Simulation summary

r²SCAN predicts that CeHSe (001) (I41md) (remark: may be polar) has a surface energy of 1.0 J/m2.
r2SCAN+rVV10 predicts that Sn3As4 (P-3m1) has a volume of 28 Å³/atom.